Calculated properties

slab model of the monoclinic HfO₂ (111) surface (P21/c, free-standing, 2 cation layers), 2 F in place of one O, substitution density 4 per 49 Å² on each surface by PBEsol on r2SCAN+rVV10 geometries (remark: not checked against measurements; it may have no barrier to the lower form; only metastable) → surface energy (mean of both faces, relative to the crystal and free HF and H2O at 0 K) -0.61 J/m², energy relative to the bulk monoclinic (P21/c) phase and free HF and H2O at 0 K -463.7 meV per cation, energy change from the bare film (per O replaced by 2 F, taking up HF and giving off H2O, negative if favorable) -1.503 eV, magnitude of the difference between its faces' vacuum levels 0.00 eV